DFT results

## D022 tantalum trialuminide, (001) biaxial strain, ε = +1%
MACE-MPA-0 (machine-learned potential) results
energy relative to the unstrained cell: 3.479 meV/atom
mean in-plane stress, positive in tension: 3.564 GPa